| Compound | Symmetry | Theory | Calculated electronic band gap [eV] |
|---|---|---|---|
| indium thorium iodide In2ThI6 | P21/c, no. 14 | DFT-HSE06 | 3.0 |
| lanthanum aluminum phosphide La2AlP3 | Pnma, no. 62 | DFT-HSE06 | 0.2 |
| NaLa23V7O44(PO4) | P1 | DFT-HSE06 | 2.6 |
| CaAl2SiC3 | P63mc | DFT-HSE06 | 1.6 |
| indium gallium selenide InGaSe3 | R3m, no. 160 | DFT-HSE06 | 1.2 |
| beryllium rhodium oxide BeRh2O4 | Fd-3m, no. 227 | DFT-r2SCAN | 1.4 |
| thallium niobium fluoride TlNbF6 | R-3, no. 148 | DD-RSH-CAM with spin-orbit coupling | 6.6 |
| sodium tantalum tungsten oxide NaTaWO6 | Cc, no. 9 | DFT-HSE06 | 3.7 |
| BeB2O4 | Cc, no. 9 | DFT-HSE06 | 9.8 |
| Ti2Si | P6222 | DFT-r2SCAN | 0.0 |
| lead titanium sulfide Pb2TiS4 | Pbam, no. 55 | G0W0 with spin-orbit coupling | 1.3 |
| zinc-blende BePo | F-43m, no. 216 | DFT-HSE06 | 2.2 |
| PbCu12Cd6Ge5Te24 | C2 | HSEsol | 0.5 |
| Ru2MnSn intermetallic | Cmcm, no. 63 | DFT-r2SCAN | 0.0 |
| GdY2Sc2ZrO8(O2)2 | Cm | PBE0 | 3.9 |
| Cs3Ta2As4O12Cl | P-3 | DFT-HSE06 | 4.4 |